Calculated properties

Compound	Symmetry	Case	Method	Remark	Result
step in which adsorbed CH2C(O)CHCO and adsorbed O react to give adsorbed CHC(O)CHCO and adsorbed OH on Rh(100)	-	-	rev-vdW-DF2	-	C-H bond length in the transition state (breaking bond) 1.55 Å; d_TS(H-O), forming bond 1.13 Å; ν‡ (magnitude of the imaginary frequency, fixed slab) 949 cm⁻¹; net adsorbate charge at the transition state from Bader analysis -1.57 e; zero-point energy contribution to the forward activation barrier -0.14 eV
ZrSiO4 (zirconium(IV) silicate)	I4_1/amd, No. 141	V_Si defect, charge 0, spin 1, about C1 symmetry, nucleus: Zr with 8 O at 2.03 to 2.46 Å, 3.39 Å from the atom with the most spin	DFT-HSE06	a lower, rearranged state exists; the state is in doubt; the isotropic part is numerically unsure by about 3 MHz; the isotropic part lacks core polarization	smallest-magnitude principal value of the ⁹¹Zr hyperfine tensor -1.41 MHz; ⁹¹Zr hyperfine interaction tensor eigenvalue of second-largest magnitude -1.57 MHz; largest-magnitude principal value of the ⁹¹Zr hyperfine tensor -5.78 MHz
hydroxylated monoclinic HfO2(-111), with 2.3 terminal OH and 2.3 bridging OH per nm²	-	band of the symmetric S-O stretch of O bonded to Hf and S (mixed with the skeletal bend at S bonded to C and three O; one mode per cell) at the reacting site after the step OH* + MeSO3H → O3SMe* + H2O, 1.3 nm² cell	DFT-PBEsol	not checked against measurements; the product may have lower forms; rough, from few k-points	IR intensity per cell summed over both in-plane directions 49 km/mol
WN (tungsten mononitride)	Pm-3m, No. 221	Pd_W defect	PBEsol on r2SCAN geometries	not checked against measurements	solution energy of Pd relative to bulk Pd and bulk W 3.32 eV
normal spinel magnesium aluminium oxide	-	Fe_i defect	DD-RSH-CAM	-	shortest Fe–O bond length, q = +4 1.91 Å; shortest Fe–O bond length, q = +3 1.93 Å; shortest Fe–O bond length, q = +2 1.91 Å; shortest Fe–O bond length, q = +1 1.97 Å; shortest Fe–O bond length, q = -1 2.09 Å; shortest Fe–O bond length, q = -2 2.12 Å
alpha-Al2O3	R-3c	Ca on Al's site next to Zn on Al's site, in its lowest form at each charge	DFT-HSE06	the supercell may bias an open shell's anisotropy; not checked against measurements	algebraically smallest eigenvalue of P_ij, the elastic dipole tensor, in the -1 charge state with E_F at the valence-band edge (positive if the crystal expands) 17.9 eV; intermediate principal value of the elastic dipole tensor (positive = expansive) for charge state -1, Fermi level at the VBM 29.8 eV; highest principal component of the elastic dipole tensor, P_max (charge state -1, Fermi level at the valence band maximum, positive for expansion of the host) 37.4 eV
the reaction AlH3(N(CH3)3)* → AlH3* + N(CH3)3* on Ru(0001) precovered with 13.8 Al per nm²	-	1.02 nm² cell	harmonic transition-state theory on rev-vdW-DF2	this method missed its lab check on clean surfaces' barriers; an adsorbed state may be short-lived; the surface itself rearranges; no saddle, as the path falls straight to the products; may be too fast, as any rise to the separated fragments isn't counted	200 °C forward rate constant, log10(k/s⁻¹) 10.9; 300 °C forward rate constant, log10(k/s⁻¹) 11.2; 400 °C forward rate constant, log10(k/s⁻¹) 11.4
dicobalt hexacarbonyl tert-butylacetylene adsorbed on fluorinated rutile SnO2(110), with 4.7 terminal F and 4.7 bridging F per nm²	-	coverage 0.78 per nm², intact	r2SCAN+rVV10	the gap nearly closes, so it's sensitive to the cell and method	nonlocal dispersion component of E_ads -0.70 eV
hydroxyl-free, siloxane-reconstructed α-quartz SiO2(0001) surface	-	surface O atom (bonded to 2 Si, and to Al of the adsorbate; 0.1 Å above the adsorbate-free surface's top heavy atom) beside intact adsorbed AlMe2Cl, coverage 0.70 per nm²	HSE06 ΔSCF on r2SCAN+rVV10 geometries	its lab check passed, but had no case like this	O 1s binding energy (referenced to the vacuum level of the adsorbate-free surface, calibrated to one measured line) 539.06 eV; O 1s BE shift from the substrate signal 0.76 eV
isolated Na adatom on the bare TiN(100) surface	-	-	r2SCAN+rVV10	the program warned about an electronic state	adatom–N bond length (shortest) at the most stable site 2.46 Å; z_ad − z_top(clean) at the lowest-energy site 2.50 Å; QTAIM (Bader) charge at the minimum-energy site 0.49 e; abs(m_s) of the adatom from Hirshfeld partitioning, lowest-energy adsorption site 0.34 μB
interstitial B at the coincidence interface of tetragonal MoSi2(110) with Ti-terminated TiN(111)	-	one solute atom per 0.71 nm², matched at 4:9 surface cells, rotated by 0.1°, TiN strained by 0.9% and 0.6%	DFT-r2SCAN	not checked against measurements; an idealized interface, with no sites tried inside the TiN	segregation energy for the energetically preferred site, interstitial solute in bulk MoSi2 as reference (negative = stable segregation) -1.53 eV
IrO2	P42/mnm	Zn migration by the vacancy mechanism, on Ir's site, paired with a vacancy of Ir	optB86b-vdW on r2SCAN geometries	not checked against measurements; a structure wasn't relaxed in its final electronic state	impurity–vacancy binding energy (positive if attractive) 0.01 eV
amorphous InGaO_x (In/Ga = 2/1)	-	O atom (bonded to 1 In and 2 Ga at 1.84 to 2.10 Å), defect-free, quenched sample 3	r2SCAN with semicore states	such values missed their lab check; a learned potential made the glass	¹⁷O quadrupolar coupling constant C_Q 4.63 MHz
amorphous In-Ga-Zn oxide (In:Ga:Zn = 1:4:1)	-	O atom (of a hydroxyl; neighbours Ga at 1.84 Å (which has 4 O), Zn at 2.05 Å (4 O); H at 0.981 Å; 0.98 Å from the defect) at interstitial H (charge +1; as a hydroxyl; nearest metals Ga at 2.4 Å, Zn at 2.5 Å, Ga at 3.1 Å, Ga at 3.2 Å and Ga at 3.3 Å)	LAK ΔSCF on r2SCAN geometries	a learned potential made the glass; includes a lasting rearrangement of the glass; without the cell's charged background, about 0.2 eV higher per unit of positive charge	E_B(O 1s) − ⟨E_B(O 1s, defect-free film)⟩ 1.70 eV
clean (111) surface of aluminum	-	surface Al atom (bonded to 9 Al, and to Si of the adsorbate; 0.2 Å above the adsorbate-free surface's top heavy atom) beside the adsorbed product of the step SiH4 → SiH3* + H*, coverage 0.91 per nm²	RPBE ΔSCF on r2SCAN+rVV10 geometries	its lab check passed, but had no case like this; the product may have lower forms	Al 2p3/2 binding energy (referenced to the Fermi level, calibrated to one measured line) 72.50 eV; Al 2p3/2 BE shift from the substrate signal -0.14 eV
a shorted capacitor of wurtzite Al0.67Sc0.33N (0001) between Mo(110) electrodes	-	8 cation planes thick, ordered alloy with zigzag chains of the rarer cation, bcc Mo strained to fit the film, abrupt single-domain model, with 1 N removed and 1 O added for each outermost cation at its top interface, polarized toward the top interface	r2SCAN+rVV10	the same calculation in HSE06 missed its lab check	φ_Bn at the interface where P points from the electrode into the film 0.87 eV; electron barrier height for polarization directed toward the interface 0.89 eV; E_F − E_V at the interface that the polarisation points away from 2.33 eV; p-type Schottky barrier with polarisation pointing towards the interface 2.31 eV
MoF6* on Mo3Si(110) (Si-terminated) with 7.4 Cl per nm² pre-adsorbed	-	1.35 nm² cell	rev-vdW-DF2	this method missed its lab check on clean surfaces; the layer rearranges into a higher form than its reference, and a lower one may exist	adsorption energy, with more negative values meaning stronger binding -0.81 eV; ΔΔE_ads vs. clean surface (positive = weaker binding) 1.16 eV
planar-constrained hexagonal h-GaN with 33.3% of the cations replaced by Ca and 16.7% by Nb	-	stress-free, one quasi-random Ga24Ca16Nb8N48 cell	r2SCAN+rVV10	-	effective coordination of Ga atoms 4.0; average bond length l_av of Ga 2.006 Å; effective coordination of Nb atoms 4.4; average bond length l_av of Nb 2.023 Å; effective coordination of Ca atoms 4.8; average bond length l_av of Ca 2.328 Å
Ni(iPr-dad)2 adsorbed on Ni/Si-terminated NiSi(010) (axes b < a < c)	-	iPr-dad: 1,4-diisopropyl-1,4-diazabutadiene	optB88-vdW//rev-vdW-DF2	the same calculation in rev-vdW-DF2 missed its lab check	adsorption energy, with more negative values meaning stronger binding -3.40 eV; formation energy (reference phases: Ni(s), CH4(g), NH3(g), H2(g)) 12.01 eV
Ge(110) with a single hydrogen atom chemisorbed on each first-layer germanium atom	-	etch step (*Ge)(*GeH)2Ge• + FNO(g) → (*Ge)(*GeH)2GeF + NO(g) (the dangling bond taking F from FNO), 1.36 nm² cell	r2SCAN+rVV10	this method missed its lab check on barriers; a lower path may exist; no saddle was found; semilocal DFT tends to lower or remove radicals' barriers	E_a from the start of the path 0.00 eV; overall energy barrier (largest increase from any state to a subsequent one, including desorption) 0.13 eV
non-crystalline In–Ga–Zn oxide with [In]:[Ga]:[Zn] = 2:1:2	-	O atom (bonded to 2 In, 1 Ga and 1 Zn; 3.39 Å from the defect) at an O vacancy with one H 3.2 Å away (charge -1; as H on metal; the missing O was bonded to 1 In, 1 Ga and 2 Zn; the metals nearest to the vacant site are Ga at 1.5 Å, In at 1.9 Å, Zn at 2.2 Å, In at 3.0 Å and In at 3.6 Å)	LAK on r2SCAN geometries	such values missed their lab check; a learned potential made the glass; metals trap two of the electrons, and in HSE06 such forms are almost never as stable as charge +1	¹⁷O quadrupolar coupling constant C_Q -1.47 MHz
the gas-phase abstraction Ni(Me-amd)2 + H → Ni(CH3NC(CH2)NCH3)(Me-amd) + H2	-	Me-amd: N,N'-dimethylacetamidinate	PW6B95-D3(BJ)//ωB97X-D3(BJ)	the same calculation in ωB97M-V missed its lab check on transition metals' reaction enthalpies	ΔH_rxn at 298 K -33.4 kJ/mol
non-crystalline In–Ga–Zn oxide with [In]:[Ga]:[Zn] = 5:1:6	-	In atom (bonded to 6 O; 3.82 Å from the defect) at interstitial H (charge -1; as H on metal; nearest metals Zn at 1.6 Å, Zn at 1.9 Å, In at 2.0 Å, Zn at 2.2 Å and In at 3.4 Å)	LAK on r2SCAN geometries	such values missed their lab check, which had only other elements; a learned potential made the glass; usually not the lowest form at this charge	¹¹⁵In quadrupolar coupling constant C_Q -114 MHz
clean diamond(001)-(2×1) surface	-	neutral N atom on C's site, 1.01 nm² cell	r2SCAN+rVV10	this method missed its lab check; a carrier lies partly on the slab's underside; a structure isn't fully relaxed; includes a rearrangement of the surface; its electronic state is in doubt; the reference's carrier lies at the surface, so it depends on that one's depth	energy change on moving the atom from the ninth to the third layer, beneath a dimer row -2.24 eV
non-crystalline In–Ga–Zn oxide with [In]:[Ga]:[Zn] = 1:3:6	-	O atom (neighbours Zn at 1.96 Å (which has 4 O), Zn at 2.00 Å (4 O), Zn at 2.05 Å (4 O), Zn at 2.19 Å (4 O), In at 2.60 Å (6 O)), defect-free, quenched sample 5, 1 eV broadening, energy scale calibrated to ZnO's measured peak	r2SCAN with half a core hole	such values missed their lab check; a learned potential made the glass	rising-edge energy at 0.25 Mb in the O K-edge absorption spectrum 531.89 eV; centroid energy of the O K-edge absorption spectrum between 528 and 548 eV 538.42 eV; O K-edge XANES peak energy (peak 1 of 3) 534.9 eV; absorption peak position E_peak at the O K edge (peak 2 of 3) 537.0 eV; oxygen K-edge NEXAFS peak position (3rd peak out of 3) 539.6 eV
Si₂Ge-back-bonded Ge dangling bond near the interface of SiO2 with strain-free Si0.5Ge0.5(001)	-	1.4 Å into the Si0.5Ge0.5 from interface 1, total charge 0, reaction: Ge-Cl + H2O → Ge-OH + HCl	r2SCAN+rVV10	one path at one site in one model; an end point may not be fully relaxed; not checked against measurements	energy difference between final and initial states, E_f − E_i 0.77 eV
gaseous BH(NHMe)2	-	name: bis(methylamino)borane	binary-encounter-Bethe (BEB) theory on G0W0 levels//ωB97X-D3(BJ)	not checked against measurements	total electron-impact ionization cross section at 70 eV 13.6 Å²; total electron-impact ionization cross section at 100 eV 13.2 Å²; total electron-impact ionization cross section at 200 eV 10.5 Å²; total electron-impact ionization cross section at 500 eV 6.15 Å²; total electron-impact ionization cross section at 1000 eV 3.73 Å²
additional yttrium atom in an amorphous SiBCN matrix containing 8% hydrogen	-	charge +3, Fermi level at mid-gap, mean over cells' lowest sites	PBEsol on r2SCAN geometries	not checked against measurements; the glass is a bond-switching model; the guest binds to a flaw of the glass in some cells; the glass settled further in some cells	formation energy in the Y-rich limit (bulk Y reference) -1.50 eV; solution energy relative to a free Y atom -6.11 eV
amorphous InGaO_x (In/Ga = 1/5)	-	O atom (bonded to 3 Ga; 3.72 Å from the defect) at an O vacancy holding one H (charge +1; as H on metal; the missing O was bonded to 3 Ga; nearest metals Ga at 1.9 Å, Ga at 2.1 Å, Ga at 2.4 Å, Ga at 3.4 Å and Ga at 3.6 Å)	HSE06 on r2SCAN geometries	such values missed their lab check; a learned potential made the glass; includes a lasting rearrangement of the glass	¹⁷O quadrupolar coupling constant C_Q 7.22 MHz
diamond cubic elemental silicon	-	Te_Si–Sn_Si, in its lowest form at each charge	DFT-r2SCAN	-	algebraically smallest eigenvalue of P_ij, the elastic dipole tensor, in the +1 charge state with E_F at the valence-band edge (positive if the crystal expands) 11.2 eV; intermediate principal value of the elastic dipole tensor (positive = expansive) for charge state +1, Fermi level at the VBM 16.0 eV; highest principal component of the elastic dipole tensor, P_max (charge state +1, Fermi level at the valence band maximum, positive for expansion of the host) 16.0 eV
amorphous GaZnO_x (Ga/Zn = 1/5)	-	Zn atom (bonded to 4 O; 3.76 Å from the defect) at an O vacancy with one H 2.6 Å away (charge -1; as H on metal; the missing O was bonded to 1 Ga and 2 Zn; the metals nearest to the vacant site are Zn at 1.4 Å, Zn at 1.5 Å, Zn at 1.8 Å, Ga at 2.5 Å and Zn at 2.9 Å)	LAK on r2SCAN geometries	such values missed their lab check; a learned potential made the glass; it may ionize in a larger cell; metals trap two of the electrons, and in HSE06 such forms are almost never as stable as charge +1	C_Q(⁶⁷Zn) 13.3 MHz
amorphous GaZnO_x (Ga/Zn = 1/2)	-	Zn atom (neighbours O at 1.85, 1.90, 2.03 and 2.31 Å; nearest metal Zn at 2.82 Å; 2.3 Å from the defect) at an O vacancy (charge +2; the missing O was bonded to 1 Ga and 2 Zn; nearest metals Zn at 2.3 Å, Zn at 2.6 Å, Ga at 2.9 Å, Zn at 3.1 Å and Zn at 3.1 Å)	HSE06 on r2SCAN geometries	such values missed their lab check; a learned potential made the glass; the sign means little, as η is near 1	C_Q(⁶⁷Zn) -40.2 MHz; EFG asymmetry parameter η 0.97